[rev-vdW-DF2//r2SCAN+rVV10] SiO₂(101) surface (α-cristobalite) bearing 4.9 OH/nm² as single silanols, reaction O-TaCl4* + AlEt3 → O-TaEtCl3* + AlEt2Cl (ligand swap with a co-reactant; following O-H* + TaCl5 → O-TaCl4* + HCl; the grafted Ta is bonded to one O and one OH of the surface), periodic surface cell, 1.63 nm² (remark: not checked against measurements): adsorption energy before reaction (negative if bound) = -1.15 eV, reaction energy from separated reactants to separated products = -0.28 eV, E(separated products, best site found) − E(separated reactants) = -0.44 eV, pre-desorption reaction energy, from separated reactants to adsorbed products = -1.52 eV, energy required to desorb the gaseous product = 1.24 eV
[PBEsol on HSE06 geometries] ordered Hf₀.₅Zr₀.₅O₂ (space group No. 7), nearest-neighbor Ti_Hf–Sc_Hf pair, polar orthorhombic phase, Hf and Zr in alternate (001) planes, charge 0, spin 1/2, about C1 symmetry, nucleus: Zr with 7 O at 2.02 to 2.29 Å, 2.28 Å from the atom with the most spin (remark: not checked against measurements; a lower, rearranged state exists): CQ(⁹¹Zr) = -32.2 MHz
[transition-state theory on rev-vdW-DF2//r2SCAN+rVV10] Si(100)-(2×1), with one H on each dimer atom, reaction Si-H* + Sb(OEt)3 → Si-Sb(OEt)2* + EtOH (ligand exchange on a hydrogen-ended surface), 1.18 nm² cell (remark: not checked against measurements): base-10 logarithm of the rate constant (s⁻¹) at 100 °C, with the adsorbed state as the initial state = 2.1, base-10 logarithm of the rate constant (s⁻¹) at 200 °C, with the adsorbed state as the initial state = 4.3, base-10 logarithm of the rate constant (s⁻¹) at 300 °C, with the adsorbed state as the initial state = 5.8, base-10 logarithm of the rate constant (s⁻¹) at 400 °C, with the adsorbed state as the initial state = 6.8
[HSE06] Ga DB (N_3 back-bonds) with added O, SiO₂ on polar Al₀.₂₅Ga₀.₇₅N, near-interface, within Al₀.₂₅Ga₀.₇₅N at 0.6 Å from interface 1, formed by SiO₂ and the metal-polar (0001) surface of Al₀.₂₅Ga₀.₇₅N (remark: one site in one model; the passivant also bonds to other atoms): net spin moment, q = -1 = 0.00 μB, length of the shortest bond formed by the O atom, with Al, charge state -1 = 1.910 Å, IAO-based partial atomic charge on O at total charge -1 = -0.81 e